Simulation summary

Task: estimate the rMGGAC result for Mo4V (C2/m, no. 12).
Answer: density of states within about 0.2 eV of the Fermi energy 0.503 states/eV per atom

Q: What does PET-OMAD-S+D3(BJ) (machine-learned potential) give for MgCs4AsP (R3m, no. 160)?
A: The formation enthalpy is -0.4 eV atom⁻¹.

Task: estimate the MS0 result for CdMgBaPAs (Cmc21, no. 36).
Answer: formation enthalpy -0.8 eV atom⁻¹

Task: estimate the r²SCAN result for a substitutional Si impurity at the C site in KC (I41/acd, no. 142) (sublattice concentration 1/16).
Answer: energy of substitution 1.7 eV